cubic FeSi₂ (space group Fm3̄m), (110) surface, 9.4 Å thin film by DFT (PBEsol) -> specific surface energy 1.78 J/m^2